Relaxed structures from a DFT study of an adlayer of CH3C on Ir(100)

They can include metastable forms and reference structures, such as a clean host or a free molecule. Learned potentials proposed many of the starting structures, and made any amorphous part.

A slab (C24H36Ir80), relaxed in rev-vdW-DF2 with the first 48 atoms held:
140
Lattice="10.9144 0 0 0 10.9144 0 0 0 25" pbc="T T F"
Ir 0 0 6
Ir 2.729 0 6
Ir 5.457 0 6
Ir 8.186 0 6
Ir 0 2.729 6
Ir 2.729 2.729 6
Ir 5.457 2.729 6
Ir 8.186 2.729 6
Ir 0 5.457 6
Ir 2.729 5.457 6
Ir 5.457 5.457 6
Ir 8.186 5.457 6
Ir 0 8.186 6
Ir 2.729 8.186 6
Ir 5.457 8.186 6
Ir 8.186 8.186 6
Ir 1.364 1.364 7.929
Ir 4.093 1.364 7.929
Ir 6.822 1.364 7.929
Ir 9.55 1.364 7.929
Ir 1.364 4.093 7.929
Ir 4.093 4.093 7.929
Ir 6.822 4.093 7.929
Ir 9.55 4.093 7.929
Ir 1.364 6.822 7.929
Ir 4.093 6.822 7.929
Ir 6.822 6.822 7.929
Ir 9.55 6.822 7.929
Ir 1.364 9.55 7.929
Ir 4.093 9.55 7.929
Ir 6.822 9.55 7.929
Ir 9.55 9.55 7.929
Ir 0 0 9.859
Ir 2.729 0 9.859
Ir 5.457 0 9.859
Ir 8.186 0 9.859
Ir 0 2.729 9.859
Ir 2.729 2.729 9.859
Ir 5.457 2.729 9.859
Ir 8.186 2.729 9.859
Ir 0 5.457 9.859
Ir 2.729 5.457 9.859
Ir 5.457 5.457 9.859
Ir 8.186 5.457 9.859
Ir 0 8.186 9.859
Ir 2.729 8.186 9.859
Ir 5.457 8.186 9.859
Ir 8.186 8.186 9.859
Ir 1.398 1.364 11.764
Ir 4.056 1.364 11.769
Ir 6.827 1.364 11.794
Ir 9.545 1.365 11.79
Ir 1.369 4.093 11.794
Ir 4.088 4.093 11.79
Ir 6.856 4.093 11.764
Ir 9.513 4.094 11.769
Ir 1.398 6.821 11.764
Ir 4.056 6.821 11.769
Ir 6.827 6.821 11.794
Ir 9.545 6.822 11.79
Ir 4.088 9.55 11.79
Ir 1.369 9.55 11.794
Ir 6.856 9.551 11.764
Ir 9.513 9.551 11.769
Ir 10.908 0.003 13.658
Ir 5.451 2.731 13.656
Ir 10.908 2.726 13.656
Ir 5.451 5.454 13.658
Ir 10.908 5.46 13.658
Ir 5.451 8.188 13.656
Ir 10.908 8.183 13.656
Ir 5.451 10.912 13.658
Ir 2.724 2.683 13.95
Ir 8.181 2.775 13.95
Ir 2.724 8.14 13.95
Ir 8.181 8.232 13.95
Ir 2.723 0.043 13.951
Ir 8.18 5.414 13.951
Ir 2.723 5.5 13.951
Ir 8.18 10.872 13.951
C 4.312 1.367 14.849
C 9.77 4.091 14.849
C 4.312 6.824 14.849
C 9.77 9.548 14.849
C 1.18 1.366 14.851
C 6.638 4.092 14.851
C 1.18 6.823 14.851
C 6.638 9.549 14.851
C 8.177 1.367 15.264
C 2.719 4.09 15.264
C 8.177 6.824 15.264
C 2.719 9.547 15.264
C 4.531 1.376 16.339
C 9.988 4.081 16.339
C 4.531 6.833 16.339
C 9.988 9.538 16.339
C 1.052 1.375 16.351
C 6.509 4.082 16.351
C 1.052 6.833 16.351
C 6.509 9.539 16.351
H 5.606 1.311 16.55
H 0.149 4.147 16.55
H 5.606 6.768 16.55
H 0.149 9.604 16.55
H 0.466 0.523 16.709
C 8.226 1.368 16.747
H 0.547 2.28 16.701
H 6.004 3.178 16.701
C 2.768 4.09 16.747
H 5.923 4.934 16.709
H 0.465 5.981 16.709
C 8.226 6.825 16.747
H 0.547 7.737 16.701
H 6.004 8.635 16.701
C 2.769 9.547 16.747
H 5.923 10.391 16.709
H 4.17 2.288 16.817
H 9.627 3.169 16.817
H 4.169 7.745 16.817
H 9.627 8.626 16.817
H 4.051 0.542 16.856
H 2.029 1.335 16.853
H 7.486 4.122 16.853
H 9.508 4.916 16.856
H 4.051 5.999 16.856
H 2.029 6.792 16.853
H 7.486 9.579 16.853
H 9.508 10.373 16.856
H 9.283 1.312 17.056
H 3.825 4.146 17.056
H 9.283 6.769 17.056
H 3.826 9.603 17.056
H 7.721 0.503 17.191
H 7.812 2.277 17.193
H 2.354 3.18 17.192
H 2.263 4.954 17.191
H 7.721 5.96 17.191
H 7.812 7.734 17.193
H 2.355 8.637 17.193
H 2.263 10.411 17.191

A slab (C24H36Ir80), relaxed in rev-vdW-DF2 with the first 48 atoms held:
140
Lattice="10.9144 0 0 0 10.9144 0 0 0 25" pbc="T T F"
Ir 0 0 6
Ir 2.729 0 6
Ir 5.457 0 6
Ir 8.186 0 6
Ir 0 2.729 6
Ir 2.729 2.729 6
Ir 5.457 2.729 6
Ir 8.186 2.729 6
Ir 0 5.457 6
Ir 2.729 5.457 6
Ir 5.457 5.457 6
Ir 8.186 5.457 6
Ir 0 8.186 6
Ir 2.729 8.186 6
Ir 5.457 8.186 6
Ir 8.186 8.186 6
Ir 1.364 1.364 7.929
Ir 4.093 1.364 7.929
Ir 6.822 1.364 7.929
Ir 9.55 1.364 7.929
Ir 1.364 4.093 7.929
Ir 4.093 4.093 7.929
Ir 6.822 4.093 7.929
Ir 9.55 4.093 7.929
Ir 1.364 6.822 7.929
Ir 4.093 6.822 7.929
Ir 6.822 6.822 7.929
Ir 9.55 6.822 7.929
Ir 1.364 9.55 7.929
Ir 4.093 9.55 7.929
Ir 6.822 9.55 7.929
Ir 9.55 9.55 7.929
Ir 0 0 9.859
Ir 2.729 0 9.859
Ir 5.457 0 9.859
Ir 8.186 0 9.859
Ir 0 2.729 9.859
Ir 2.729 2.729 9.859
Ir 5.457 2.729 9.859
Ir 8.186 2.729 9.859
Ir 0 5.457 9.859
Ir 2.729 5.457 9.859
Ir 5.457 5.457 9.859
Ir 8.186 5.457 9.859
Ir 0 8.186 9.859
Ir 2.729 8.186 9.859
Ir 5.457 8.186 9.859
Ir 8.186 8.186 9.859
Ir 4.093 1.323 11.757
Ir 9.55 1.323 11.757
Ir 1.364 1.358 11.78
Ir 6.822 1.358 11.78
Ir 1.364 4.134 11.757
Ir 4.093 4.1 11.78
Ir 6.822 4.134 11.757
Ir 9.55 4.1 11.78
Ir 1.364 6.792 11.777
Ir 4.093 6.817 11.803
Ir 6.821 6.792 11.777
Ir 9.55 6.817 11.803
Ir 1.364 9.554 11.803
Ir 4.093 9.579 11.777
Ir 6.821 9.554 11.803
Ir 9.55 9.579 11.777
Ir 0 2.728 13.631
Ir 2.729 2.728 13.631
Ir 5.457 2.728 13.631
Ir 8.186 2.729 13.631
Ir 0 8.185 13.683
Ir 2.728 8.186 13.684
Ir 5.457 8.185 13.683
Ir 8.186 8.186 13.684
Ir 2.772 0.012 13.949
Ir 5.414 0.012 13.949
Ir 8.229 0.013 13.949
Ir 10.871 0.012 13.949
Ir 0.043 5.444 13.949
Ir 2.685 5.445 13.949
Ir 5.501 5.444 13.949
Ir 8.142 5.445 13.949
C 4.094 1.62 14.843
C 9.551 1.62 14.843
C 1.365 3.837 14.843
C 6.822 3.837 14.843
C 1.364 6.968 14.857
C 6.821 6.968 14.857
C 4.093 9.403 14.857
C 9.55 9.403 14.857
C 4.092 5.52 15.263
C 9.55 5.52 15.263
C 1.364 10.851 15.263
C 6.821 10.851 15.263
C 4.096 1.917 16.32
C 9.553 1.917 16.32
C 1.368 3.54 16.32
C 6.825 3.54 16.32
C 1.363 7.011 16.361
C 6.82 7.011 16.361
C 4.093 9.361 16.361
C 9.55 9.361 16.361
H 1.362 2.451 16.461
H 6.82 2.451 16.461
H 4.1 3.006 16.461
H 9.558 3.006 16.461
C 4.091 5.714 16.732
C 9.548 5.714 16.731
C 1.364 10.657 16.731
C 6.821 10.658 16.732
H 3.208 1.543 16.843
H 4.98 1.535 16.841
H 8.665 1.544 16.842
H 10.436 1.534 16.842
H 0.486 3.924 16.845
H 2.257 3.913 16.839
H 5.943 3.923 16.845
H 7.715 3.913 16.839
H 1.351 6.008 16.803
H 6.808 6.008 16.804
H 0.489 7.537 16.755
H 2.247 7.518 16.757
H 5.946 7.537 16.754
H 7.704 7.518 16.757
H 3.222 8.831 16.756
H 8.679 8.832 16.756
H 4.98 8.857 16.755
H 10.436 8.856 16.756
H 4.079 10.364 16.803
H 9.536 10.364 16.803
H 4.106 6.796 16.928
H 9.563 6.796 16.928
H 1.382 9.575 16.928
H 6.839 9.575 16.929
H 0.467 0.133 17.225
H 5.925 0.134 17.225
H 2.246 0.162 17.229
H 7.704 0.162 17.229
H 3.195 5.321 17.224
H 4.974 5.297 17.23
H 8.652 5.321 17.224
H 10.431 5.298 17.229

A slab (C24H36Ir80), relaxed in rev-vdW-DF2 with the first 48 atoms held:
140
Lattice="10.9144 0 0 0 10.9144 0 0 0 25" pbc="T T F"
Ir 0 0 6
Ir 2.729 0 6
Ir 5.457 0 6
Ir 8.186 0 6
Ir 0 2.729 6
Ir 2.729 2.729 6
Ir 5.457 2.729 6
Ir 8.186 2.729 6
Ir 0 5.457 6
Ir 2.729 5.457 6
Ir 5.457 5.457 6
Ir 8.186 5.457 6
Ir 0 8.186 6
Ir 2.729 8.186 6
Ir 5.457 8.186 6
Ir 8.186 8.186 6
Ir 1.364 1.364 7.929
Ir 4.093 1.364 7.929
Ir 6.822 1.364 7.929
Ir 9.55 1.364 7.929
Ir 1.364 4.093 7.929
Ir 4.093 4.093 7.929
Ir 6.822 4.093 7.929
Ir 9.55 4.093 7.929
Ir 1.364 6.822 7.929
Ir 4.093 6.822 7.929
Ir 6.822 6.822 7.929
Ir 9.55 6.822 7.929
Ir 1.364 9.55 7.929
Ir 4.093 9.55 7.929
Ir 6.822 9.55 7.929
Ir 9.55 9.55 7.929
Ir 0 0 9.859
Ir 2.729 0 9.859
Ir 5.457 0 9.859
Ir 8.186 0 9.859
Ir 0 2.729 9.859
Ir 2.729 2.729 9.859
Ir 5.457 2.729 9.859
Ir 8.186 2.729 9.859
Ir 0 5.457 9.859
Ir 2.729 5.457 9.859
Ir 5.457 5.457 9.859
Ir 8.186 5.457 9.859
Ir 0 8.186 9.859
Ir 2.729 8.186 9.859
Ir 5.457 8.186 9.859
Ir 8.186 8.186 9.859
Ir 1.364 4.09 11.736
Ir 6.821 4.09 11.736
Ir 4.093 1.34 11.776
Ir 9.55 1.333 11.815
Ir 1.355 1.369 11.804
Ir 6.83 1.369 11.805
Ir 4.093 4.099 11.772
Ir 9.55 4.086 11.769
Ir 1.369 6.816 11.797
Ir 4.093 6.849 11.802
Ir 6.817 6.816 11.797
Ir 9.551 6.851 11.761
Ir 9.55 9.529 11.775
Ir 1.363 9.55 11.784
Ir 4.093 9.568 11.769
Ir 6.823 9.55 11.784
Ir 0.002 5.442 13.65
Ir 8.184 5.442 13.649
Ir 2.728 2.736 13.655
Ir 5.455 2.736 13.655
Ir 0.04 2.773 13.804
Ir 8.142 2.775 13.804
Ir 2.691 5.413 13.791
Ir 5.494 5.413 13.789
Ir 2.744 8.228 13.782
Ir 5.442 8.228 13.784
Ir 8.204 10.868 13.807
Ir 10.897 10.868 13.808
Ir 2.775 0.051 13.911
Ir 5.412 0.051 13.91
Ir 8.234 8.124 13.912
Ir 10.867 8.124 13.912
C 4.093 1.586 14.836
C 1.329 4.144 14.831
C 6.863 4.154 14.832
C 9.549 6.587 14.838
C 4.092 9.444 14.884
C 9.551 9.631 14.898
C 9.548 2.569 15.113
C 4.093 5.533 15.115
C 1.313 0.233 15.172
C 6.875 0.238 15.17
C 1.428 8.003 15.169
C 6.759 8.012 15.171
C 4.092 1.767 16.332
C 1.35 4.225 16.335
C 6.852 4.246 16.335
C 9.547 6.352 16.329
C 4.089 9.34 16.381
C 9.551 9.695 16.401
C 1.307 0.563 16.616
C 6.883 0.571 16.613
C 9.543 2.504 16.594
C 4.094 5.497 16.595
H 10.411 5.745 16.624
H 8.659 5.784 16.626
C 1.461 7.905 16.646
C 6.731 7.929 16.649
H 1.34 1.659 16.701
H 6.813 1.665 16.697
H 3.205 2.317 16.659
H 4.96 2.351 16.654
H 1.409 5.268 16.673
H 6.722 5.285 16.665
H 4.098 8.287 16.682
H 9.556 10.742 16.73
H 2.223 3.717 16.763
H 6.027 3.677 16.785
H 0.47 3.784 16.802
H 7.77 3.876 16.791
H 8.67 9.223 16.843
H 10.427 9.213 16.843
H 3.204 9.79 16.836
H 4.964 9.805 16.841
H 4.112 0.825 16.892
H 4.13 4.442 16.912
H 9.566 7.274 16.926
H 8.639 2.05 17.004
H 10.409 1.983 17.006
H 9.581 3.536 16.983
H 3.191 5.922 17.04
H 4.971 5.978 17.037
H 0.626 7.323 17.048
H 2.399 7.494 17.029
H 5.8 7.507 17.039
H 0.412 0.211 17.137
H 7.793 0.248 17.127
H 7.575 7.365 17.057
H 1.379 8.917 17.074
H 6.794 8.947 17.065
H 2.187 0.194 17.155
H 6.02 0.174 17.161

A slab (C26H39Ir80), relaxed in rev-vdW-DF2 with the first 48 atoms held:
145
Lattice="10.9144 0 0 0 10.9144 0 0 0 25" pbc="T T F"
Ir 0 0 6
Ir 2.729 0 6
Ir 5.457 0 6
Ir 8.186 0 6
Ir 0 2.729 6
Ir 2.729 2.729 6
Ir 5.457 2.729 6
Ir 8.186 2.729 6
Ir 0 5.457 6
Ir 2.729 5.457 6
Ir 5.457 5.457 6
Ir 8.186 5.457 6
Ir 0 8.186 6
Ir 2.729 8.186 6
Ir 5.457 8.186 6
Ir 8.186 8.186 6
Ir 1.364 1.364 7.929
Ir 4.093 1.364 7.929
Ir 6.822 1.364 7.929
Ir 9.55 1.364 7.929
Ir 1.364 4.093 7.929
Ir 4.093 4.093 7.929
Ir 6.822 4.093 7.929
Ir 9.55 4.093 7.929
Ir 1.364 6.822 7.929
Ir 4.093 6.822 7.929
Ir 6.822 6.822 7.929
Ir 9.55 6.822 7.929
Ir 1.364 9.55 7.929
Ir 4.093 9.55 7.929
Ir 6.822 9.55 7.929
Ir 9.55 9.55 7.929
Ir 0 0 9.859
Ir 2.729 0 9.859
Ir 5.457 0 9.859
Ir 8.186 0 9.859
Ir 0 2.729 9.859
Ir 2.729 2.729 9.859
Ir 5.457 2.729 9.859
Ir 8.186 2.729 9.859
Ir 0 5.457 9.859
Ir 2.729 5.457 9.859
Ir 5.457 5.457 9.859
Ir 8.186 5.457 9.859
Ir 0 8.186 9.859
Ir 2.729 8.186 9.859
Ir 5.457 8.186 9.859
Ir 8.186 8.186 9.859
Ir 4.09 9.527 11.696
Ir 9.552 1.344 11.778
Ir 1.35 1.387 11.772
Ir 4.093 1.369 11.783
Ir 6.837 1.387 11.771
Ir 1.382 4.117 11.775
Ir 4.095 4.079 11.799
Ir 6.806 4.117 11.778
Ir 9.552 4.119 11.791
Ir 1.347 6.808 11.774
Ir 4.093 6.794 11.803
Ir 6.837 6.809 11.776
Ir 9.549 6.841 11.806
Ir 1.364 9.556 11.771
Ir 6.82 9.555 11.769
Ir 9.55 9.568 11.795
Ir 2.769 10.861 13.646
Ir 5.415 10.86 13.634
Ir 8.221 2.811 13.658
Ir 10.894 2.81 13.66
Ir 2.754 8.191 13.66
Ir 5.43 8.194 13.66
Ir 0.051 8.29 13.806
Ir 8.136 8.297 13.809
Ir 0.038 5.537 13.907
Ir 2.687 5.462 13.91
Ir 5.498 5.465 13.916
Ir 8.139 5.538 13.912
Ir 0.032 0.174 13.986
Ir 8.155 0.177 13.98
Ir 2.647 2.671 13.952
Ir 5.556 2.669 13.954
C 1.425 6.98 14.829
C 6.758 6.999 14.834
C 4.082 9.522 14.768
C 9.544 1.565 14.894
C 1.235 3.999 14.895
C 6.979 3.987 14.903
C 1.745 0.996 14.981
C 6.435 0.974 14.981
C 4.103 2.84 15.222
C 4.092 5.617 15.231
C 9.546 5.731 15.217
C 8.243 9.591 15.225
C 10.911 9.58 15.227
C 1.45 7.033 16.321
C 6.731 7.124 16.323
C 4.045 9.569 16.274
C 9.52 1.803 16.375
C 1.061 3.902 16.383
C 7.175 3.866 16.389
C 6.29 0.804 16.459
C 1.821 0.912 16.472
H 9.963 2.767 16.634
H 8.231 3.968 16.647
H 1.152 2.879 16.729
C 4.115 3.056 16.691
H 0.076 4.25 16.691
C 4.107 5.94 16.677
C 9.517 6.083 16.659
H 9.511 7.181 16.698
H 0.513 7.383 16.721
H 7.667 7.491 16.708
H 2.235 7.69 16.702
H 5.953 7.816 16.656
H 3.148 9.078 16.674
H 4.905 9.066 16.739
C 0.127 9.537 16.706
C 8.207 9.603 16.713
H 4.042 10.595 16.651
H 6.015 10.688 16.662
H 8.504 1.83 16.763
H 6.848 2.896 16.759
H 1.608 6.059 16.765
H 6.554 6.182 16.832
H 4.129 7.032 16.786
H 2.132 10.83 16.771
H 5.504 1.417 16.883
H 2.544 1.595 16.902
H 7.191 0.996 17.048
H 10.05 1.04 16.956
H 0.87 1.106 16.972
H 3.242 3.597 17.049
H 5.017 3.555 17.041
H 1.784 4.478 16.97
H 6.631 4.609 16.986
H 1.177 9.396 16.98
H 7.178 9.489 17.066
H 8.592 10.54 17.125
H 4.085 2.094 17.218
H 4.982 5.543 17.198
H 3.23 5.583 17.222
H 8.62 5.736 17.176
H 10.391 5.754 17.229
H 10.506 8.709 17.174
H 8.758 8.783 17.18
H 10.699 10.451 17.196

A slab (C26H39Ir80), relaxed in rev-vdW-DF2 with the first 48 atoms held:
145
Lattice="10.9144 0 0 0 10.9144 0 0 0 25" pbc="T T F"
Ir 0 0 6
Ir 2.729 0 6
Ir 5.457 0 6
Ir 8.186 0 6
Ir 0 2.729 6
Ir 2.729 2.729 6
Ir 5.457 2.729 6
Ir 8.186 2.729 6
Ir 0 5.457 6
Ir 2.729 5.457 6
Ir 5.457 5.457 6
Ir 8.186 5.457 6
Ir 0 8.186 6
Ir 2.729 8.186 6
Ir 5.457 8.186 6
Ir 8.186 8.186 6
Ir 1.364 1.364 7.929
Ir 4.093 1.364 7.929
Ir 6.822 1.364 7.929
Ir 9.55 1.364 7.929
Ir 1.364 4.093 7.929
Ir 4.093 4.093 7.929
Ir 6.822 4.093 7.929
Ir 9.55 4.093 7.929
Ir 1.364 6.822 7.929
Ir 4.093 6.822 7.929
Ir 6.822 6.822 7.929
Ir 9.55 6.822 7.929
Ir 1.364 9.55 7.929
Ir 4.093 9.55 7.929
Ir 6.822 9.55 7.929
Ir 9.55 9.55 7.929
Ir 0 0 9.859
Ir 2.729 0 9.859
Ir 5.457 0 9.859
Ir 8.186 0 9.859
Ir 0 2.729 9.859
Ir 2.729 2.729 9.859
Ir 5.457 2.729 9.859
Ir 8.186 2.729 9.859
Ir 0 5.457 9.859
Ir 2.729 5.457 9.859
Ir 5.457 5.457 9.859
Ir 8.186 5.457 9.859
Ir 0 8.186 9.859
Ir 2.729 8.186 9.859
Ir 5.457 8.186 9.859
Ir 8.186 8.186 9.859
Ir 9.55 6.813 11.692
Ir 1.362 1.367 11.777
Ir 4.093 1.364 11.813
Ir 6.824 1.367 11.777
Ir 9.55 1.364 11.796
Ir 1.375 4.068 11.774
Ir 4.093 4.097 11.808
Ir 6.811 4.068 11.774
Ir 9.55 4.078 11.797
Ir 1.363 6.822 11.763
Ir 4.093 6.826 11.784
Ir 6.823 6.822 11.763
Ir 4.093 9.548 11.804
Ir 1.38 9.582 11.765
Ir 6.806 9.581 11.765
Ir 9.55 9.564 11.78
Ir 8.224 8.165 13.632
Ir 10.877 8.165 13.632
Ir 8.218 5.49 13.664
Ir 10.882 5.489 13.664
Ir 2.69 5.475 13.789
Ir 5.497 5.474 13.789
Ir 2.684 8.189 13.803
Ir 5.503 8.188 13.802
Ir 0.037 2.76 13.915
Ir 2.683 2.767 13.878
Ir 5.502 2.766 13.878
Ir 8.149 2.76 13.915
Ir 0.043 10.896 13.895
Ir 2.692 10.888 13.872
Ir 5.497 10.887 13.873
Ir 8.146 10.897 13.894
C 1.28 4.286 14.833
C 6.906 4.286 14.833
C 9.55 6.851 14.774
C 1.223 9.317 14.836
C 6.96 9.321 14.835
C 1.416 1.346 14.905
C 6.771 1.346 14.906
C 9.551 0.053 15.219
C 9.55 2.883 15.242
C 4.093 2.967 15.185
C 2.812 6.832 15.177
C 5.377 6.831 15.176
C 4.093 10.708 15.187
C 1.249 4.384 16.324
C 6.938 4.382 16.324
C 9.549 6.937 16.283
C 1.062 9.136 16.317
C 7.124 9.139 16.316
C 1.569 1.263 16.395
C 6.619 1.263 16.395
H 0.666 8.141 16.502
H 7.52 8.144 16.499
C 4.094 3.391 16.606
H 4.095 4.49 16.564
H 9.549 7.978 16.63
H 4.095 9.214 16.611
C 4.093 10.315 16.613
C 9.551 0.143 16.703
H 1.463 0.242 16.747
H 6.723 0.242 16.747
H 2.561 1.59 16.701
H 5.628 1.592 16.704
C 9.551 3.166 16.695
H 2.181 4.747 16.723
H 6.008 4.751 16.723
H 0.463 5.064 16.664
H 7.729 5.056 16.666
H 8.668 6.455 16.733
H 10.429 6.454 16.735
C 2.693 6.853 16.661
C 5.497 6.854 16.661
H 1.079 3.433 16.814
H 7.101 3.429 16.811
H 9.555 4.255 16.838
H 0.343 9.815 16.757
H 7.842 9.818 16.754
H 1.985 9.23 16.89
H 6.202 9.232 16.891
H 0.848 1.847 16.97
H 7.342 1.844 16.97
H 1.643 6.761 16.955
H 6.548 6.761 16.954
H 8.67 0.644 17.104
H 10.434 0.641 17.103
H 3.071 7.776 17.108
H 5.121 7.778 17.107
H 9.55 10.044 17.131
H 8.677 2.78 17.224
H 10.422 2.773 17.223
H 3.209 3.092 17.174
H 4.979 3.092 17.173
H 3.208 6.027 17.157
H 4.981 6.029 17.158
H 3.211 10.644 17.167
H 4.973 10.648 17.168

A slab (C26H39Ir80), relaxed in rev-vdW-DF2 with the first 48 atoms held:
145
Lattice="10.9144 0 0 0 10.9144 0 0 0 25" pbc="T T F"
Ir 0 0 6
Ir 2.729 0 6
Ir 5.457 0 6
Ir 8.186 0 6
Ir 0 2.729 6
Ir 2.729 2.729 6
Ir 5.457 2.729 6
Ir 8.186 2.729 6
Ir 0 5.457 6
Ir 2.729 5.457 6
Ir 5.457 5.457 6
Ir 8.186 5.457 6
Ir 0 8.186 6
Ir 2.729 8.186 6
Ir 5.457 8.186 6
Ir 8.186 8.186 6
Ir 1.364 1.364 7.929
Ir 4.093 1.364 7.929
Ir 6.822 1.364 7.929
Ir 9.55 1.364 7.929
Ir 1.364 4.093 7.929
Ir 4.093 4.093 7.929
Ir 6.822 4.093 7.929
Ir 9.55 4.093 7.929
Ir 1.364 6.822 7.929
Ir 4.093 6.822 7.929
Ir 6.822 6.822 7.929
Ir 9.55 6.822 7.929
Ir 1.364 9.55 7.929
Ir 4.093 9.55 7.929
Ir 6.822 9.55 7.929
Ir 9.55 9.55 7.929
Ir 0 0 9.859
Ir 2.729 0 9.859
Ir 5.457 0 9.859
Ir 8.186 0 9.859
Ir 0 2.729 9.859
Ir 2.729 2.729 9.859
Ir 5.457 2.729 9.859
Ir 8.186 2.729 9.859
Ir 0 5.457 9.859
Ir 2.729 5.457 9.859
Ir 5.457 5.457 9.859
Ir 8.186 5.457 9.859
Ir 0 8.186 9.859
Ir 2.729 8.186 9.859
Ir 5.457 8.186 9.859
Ir 8.186 8.186 9.859
Ir 4.09 9.528 11.697
Ir 9.552 1.344 11.778
Ir 1.35 1.387 11.772
Ir 4.093 1.369 11.784
Ir 6.837 1.387 11.771
Ir 1.382 4.116 11.775
Ir 4.095 4.079 11.799
Ir 6.806 4.117 11.778
Ir 9.552 4.119 11.791
Ir 1.347 6.808 11.774
Ir 4.093 6.794 11.803
Ir 6.836 6.809 11.776
Ir 9.549 6.841 11.806
Ir 1.364 9.556 11.771
Ir 6.82 9.555 11.77
Ir 9.55 9.568 11.795
Ir 2.768 10.861 13.648
Ir 5.415 10.859 13.639
Ir 8.221 2.81 13.658
Ir 10.894 2.809 13.659
Ir 2.755 8.19 13.659
Ir 5.43 8.193 13.659
Ir 0.052 8.288 13.805
Ir 8.135 8.295 13.807
Ir 0.039 5.536 13.906
Ir 2.687 5.46 13.909
Ir 5.498 5.463 13.915
Ir 8.139 5.537 13.911
Ir 0.031 0.172 13.984
Ir 8.156 0.175 13.978
Ir 2.646 2.67 13.951
Ir 5.557 2.668 13.955
C 1.427 6.979 14.829
C 6.756 6.997 14.833
C 4.082 9.525 14.77
C 9.544 1.562 14.893
C 1.236 4 14.894
C 6.978 3.988 14.903
C 1.741 0.996 14.981
C 6.439 0.974 14.983
C 4.102 2.829 15.221
C 4.092 5.605 15.232
C 9.547 5.734 15.215
C 8.242 9.588 15.223
C 10.907 9.578 15.225
C 1.458 7.032 16.32
C 6.721 7.123 16.321
C 4.043 9.575 16.275
C 9.522 1.8 16.373
C 1.066 3.907 16.382
C 7.176 3.875 16.388
C 6.316 0.818 16.466
C 1.801 0.915 16.473
H 10.026 2.731 16.64
H 8.232 3.987 16.645
H 5.945 7.82 16.647
H 4.039 10.604 16.648
H 8.506 1.898 16.749
H 1.15 2.884 16.73
C 4.114 3.02 16.693
H 0.086 4.266 16.694
C 4.108 5.912 16.682
C 9.518 6.092 16.655
H 9.514 7.19 16.686
H 0.526 7.385 16.728
H 7.657 7.483 16.714
H 2.249 7.686 16.698
H 3.145 9.087 16.677
H 4.902 9.073 16.745
C 0.123 9.531 16.704
C 8.201 9.594 16.71
H 5.989 10.719 16.686
H 6.859 2.904 16.763
H 1.615 6.058 16.764
H 6.533 6.183 16.83
H 4.135 7.002 16.806
H 2.122 10.837 16.778
H 5.582 1.477 16.911
H 2.508 1.608 16.914
H 7.242 0.961 17.026
H 9.989 1.001 16.961
H 0.84 1.098 16.958
H 1.799 4.475 16.964
H 6.626 4.614 16.983
H 1.173 9.389 16.977
H 5.016 3.514 17.054
H 3.241 3.554 17.063
H 7.168 9.492 17.055
H 8.594 10.525 17.128
H 4.084 2.043 17.192
H 4.98 5.504 17.198
H 3.229 5.552 17.222
H 8.62 5.75 17.174
H 10.391 5.765 17.226
H 10.5 8.703 17.17
H 8.741 8.767 17.177
H 10.697 10.444 17.198
